| compound | symmetry | functional | result |
|---|---|---|---|
| Mn23FeO32 | P-1 | r2SCAN+U | average partial charge on manganese by Bader partitioning 1.71 e; average partial charge on iron by Bader partitioning 1.88 e; average partial charge on oxygen by Bader partitioning -1.29 e |
| BaMgAg2 | Pmmn | r²SCAN | average partial charge on barium by Bader partitioning 1.21 e; average partial charge on magnesium by Bader partitioning 1.25 e; average partial charge on silver by Bader partitioning -1.23 e |